Calculated properties

Compound	Symmetry	Case	Functional	Remark	Result
monoclinic ZrO₂	-	Ta in an interstitial position	HSE	further charges may be stable	free-to-bound emission linewidth at 300 K (electron capture in charge state +5) 0.68 eV
corundum (Al₂O₃)	-	Ni in an interstitial position	HSE	-	FWHM at 300 K of the luminescence from hole capture by a centre of charge +1 0.86 eV
Co₃Ge₂(101̄1) surface	No. 166	CoGe termination above Ge	r²SCAN	-	specific surface energy 1.40 J/m^2
Sn(PF₆)F	No. 1	S-on-F substitution, at (0.03, 0.95, 0.43), Wyckoff 1a	r2SCAN+rVV10 with HSE06 band edges	further charges may be stable	no-phonon line energy for electron trapping by the defect in charge state 0 3.86 eV; E_rel (e⁻ capture at q = 0) 1.60 eV; ⟨ħω⟩ (e⁻ capture, initial q = 0) 51 meV; lower-bound estimate of the Huang–Rhys parameter S for electron trapping in charge state 0 31.3; classical CC-diagram barrier to nonradiative electron trapping by a defect of charge 0 0.80 eV; vertical emission energy for radiative electron capture by the 0 state 2.26 eV
Sr₂O(CN₂)	No. 166	S-on-N substitution	r2SCAN with HSE06 band edges	further charges may be stable	E_ZPL (hole capture, initial charge -1) 2.70 eV; structural relaxation energy after a defect of charge -1 captures a hole 1.82 eV; mean phonon energy ħω for hole capture at q = -1 30 meV; classical energy barrier for hole capture by multiphonon emission at charge -1 0.11 eV; Eem (radiative h⁺ capture, initial charge -1) 0.88 eV; FWHM at 300 K of the luminescence from hole capture by a centre of charge -1 0.76 eV
Gd2NiO4	I4/mmm	(110) surface, ending in half a plane of O over Gd2NiO2, from the bulk band edges	r2SCAN+U	-	electron affinity (EA) 3.20 eV
Ba3SrZn2W2O12	R3m	K on Ba's site, site 3a at 0 0 0.25	HSE	further charges may be stable	E(-/+) - E_VBM 0.71 eV; E_CBM - E(-/+) 3.77 eV
Ta₉VO₂₅	No. 82	vanadium self-interstitial	r2SCAN with HSE06 band edges	further charges may be stable	number of unpaired spins in charge state +5 0.00; number of unpaired spins in charge state +4 1; number of unpaired spins in charge state +3 2; number of unpaired spins in charge state +2 3; number of unpaired spins in charge state +1 2
YSc₂In₃Se₆	No. 12	In-on-Y antisite defect, Δμ at the growth limit of lowest defect ΔHf	r2SCAN+rVV10 with HSE06 band edges	further charges may be stable	formation energy with the Fermi level at midgap 0.02 eV
Ba₂In₂O₅	No. 46	O vacancy, 8c site (0.01, 0.75, 0.25), most favorable growth conditions for this defect	r2SCAN with HSE06 band edges	further charges may be stable	formation energy with the Fermi level at midgap -0.36 eV
Nb2PtTe6	C2/m	-	r2SCAN+rVV10	-	energy cost of exfoliation per unit area (ΔE_exf) 22.9 meV Å⁻²; E_exfoliation 92 meV per atom; monolayer DOS at EF 0.21 per eV per atom; monolayer band overlap 0.60 eV; monolayer work function 4.79 eV
AgCd₂GaSe₄	No. 121	Ag vacancy	HSE	-	acceptor ionization energy (-/0) 0.07 eV; E_CBM - E(-/0) 1.38 eV